DFT results

GdRu3C in Pm-3m by r2SCAN => density 10.98 g/cm³, energy above competing phases 41 meV/atom, cohesive energy 6.28 eV/atom, states at Fermi level 0.49 per eV per atom
Rh₃Mn₂Ge in Immm, No. 71 by r²SCAN+rVV10 => formation energy -0.58 eV per atom
IrK₃O₂ in P4₂/mnm, No. 136 by r2SCAN => largest atomic moment 0.85 μB, magnetisation 0.17 T, lead of parallel spins over the best other order 1 meV per magnetic atom
BiAuLiNa in Pmmn, No. 59 by HSE06 => computed least direct gap 0.41 eV
Re₃Ta₂Si₄ in P2₁/c, No. 14 by r2SCAN => formation energy -0.28 eV per atom
Mo₃KSe₃ in P6₃/m, No. 176 by r²SCAN+rVV10 => magnetic moment 0.00 μB per atom
Ba2MnTiO6 in Fm-3m by r²SCAN+U => bulk modulus 176 GPa
Ba2Pd4Ag3In3 in Cmmm by r2SCAN => formation energy -0.47 eV per atom